First-principles data

1. tetragonal Na₂CuSnSe₄ (I4̄): r2SCAN+rVV10 computed lowest direct bandgap 0.73 eV, computed energy gap including spin-orbit interaction 0.17 eV